HSE06-D3(BJ) on r²SCAN+rVV10 geometries gives a ZrSSe (S-Zr-Se from the bottom) on GaSe bilayer in AbbA AcB stacking (bottom-up stacking notation, uppercase anions, strained into a commensurate 1×1 cell) (remark: not checked against measurements; sensitive to the layer spacing, which this method didn't relax) an E − E(AbbA BaC) of 96.42 meV per unit cell.